- Al(N(CH3)2)Cl* → Al(N(CH3)2)* + Cl* on the Al/Ir-terminated IrAl(110) surface: r²SCAN+rVV10//rev-vdW-DF2 (remark: the same calculation in rev-vdW-DF2 missed its lab check) forward activation barrier from the adsorbed reactant 0.85 eV
- dissociation of adsorbed cyclo[C(CCHO)CCHCHCH] into cyclo[C(CCH)CCHCHCH]* and O* on Rh(211): r²SCAN+rVV10//rev-vdW-DF2 (remark: the same calculation in rev-vdW-DF2 missed its lab check; the slab's lower magnetic state isn't used) forward activation barrier from the adsorbed reactant 1.45 eV
- CH2C(C)C(CHC)CHCHCC* → CCHCCHCHCC* + CH2CC* on Ru(10-11): rev-vdW-DF2 (remark: this method missed its lab check) forward activation barrier from the adsorbed reactant 0.73 eV
- reaction SiCl3OH* → SiCl3* + OH* on Ru/Si-terminated CsCl-type RuSi(110): rev-vdW-DF2 (remark: this method missed its lab check; DFT didn't follow the whole path) forward activation barrier from the adsorbed reactant 0.74 eV, transition-state energy referenced to the vapor-phase reactant 0.17 eV
- formation of SiI2* and iPr-amd* from SiI2N(C(CH3)(NCH(CH3)2))(CH(CH3)2)* on the CoSi(100) surface terminated by Co and Si atoms, iPr-amd: N,N'-diisopropylacetamidinate: r²SCAN+rVV10//rev-vdW-DF2 (remark: the same calculation in rev-vdW-DF2 missed its lab check; the barrier may be too low, as DFT didn't follow the whole path; the slab's lower magnetic state isn't used) forward activation barrier from the adsorbed reactant 0.40 eV
- the reaction Al(C2H5)(Cp)* → Al(C2H5)* + (Cp)* on Al/Rh-terminated RhAl(110): RPBE//rev-vdW-DF2 forward activation barrier from the adsorbed reactant 0.18 eV
- the reaction CH3CHO* → CH3CO* + H* on Ni/Si-terminated NiSi(111): rev-vdW-DF2 (remark: this method missed its lab check) forward activation barrier from the adsorbed reactant 0.74 eV, transition-state energy referenced to the vapor-phase reactant -1.28 eV
- the reaction Mo(CH2CHCH2)* → Mo* + CH2CHCH2* on Mo(111): rev-vdW-DF2 (remark: this method missed its lab check) forward activation barrier from the adsorbed reactant 0.60 eV
- iodine loss from adsorbed TiI4 (TiI4* → TiI3* + I*) on the Si/Ti-terminated C54-TiSi2(131) slab with bulk axes a < b < c: r²SCAN+rVV10//rev-vdW-DF2 (remark: the same calculation in rev-vdW-DF2 missed its lab check; the saddle has no imaginary mode on a rigid slab; it probably has a faster way to split) forward activation barrier from the adsorbed reactant 0.05 eV, transition-state energy referenced to the vapor-phase reactant -4.19 eV
- splitting of surface-bound PO into adsorbed oxygen and phosphorus atoms on Si-terminated Mo3Si(110): optB88-vdW//rev-vdW-DF2 (remark: the same calculation in rev-vdW-DF2 missed its lab check; the saddle has no imaginary mode on a rigid slab) forward activation barrier from the adsorbed reactant 0.18 eV
- reaction Mo(OH)* → Mo* + OH* on Mo/N-terminated β-Mo2N(001): r²SCAN+rVV10//rev-vdW-DF2 (remark: the same calculation in rev-vdW-DF2 missed its lab check) forward activation barrier from the adsorbed reactant 0.93 eV
- the reaction SiHCH3* → CH3* + SiH* on Cu(111): r²SCAN+rVV10//rev-vdW-DF2 (remark: the same calculation in rev-vdW-DF2 missed its lab check) forward activation barrier from the adsorbed reactant 1.26 eV
- dissociation of adsorbed CH3CH to adsorbed CH3 and CH on Si-terminated TiSi(210) (lattice constants b < c < a): r²SCAN+rVV10//rev-vdW-DF2 (remark: the same calculation in rev-vdW-DF2 missed its lab check) forward activation barrier from the adsorbed reactant 1.76 eV
- elementary step AlClI3* → AlClI2* + I* at the Al/Co-terminated (110) surface of CoAl: RPBE//rev-vdW-DF2 (remark: the saddle is mainly another motion than the bond's breaking) forward activation barrier from the adsorbed reactant 0.10 eV
- the reaction cyclo[CH2CH2CH2CH2CH2CH]* → cyclo[CH2CH2CH2CH2CHCH]* + H* on Ni(111): optB88-vdW//rev-vdW-DF2 (remark: the same calculation in rev-vdW-DF2 missed its lab check) forward activation barrier from the adsorbed reactant 0.54 eV
- scission of SiCl2N(CH3)2* into SiClN(CH3)2* and Cl* on Si-terminated MnP-type RhSi(011) (cell axes ordered b < a < c): optB88-vdW//rev-vdW-DF2 (remark: the same calculation in rev-vdW-DF2 missed its lab check) forward activation barrier from the adsorbed reactant 0.25 eV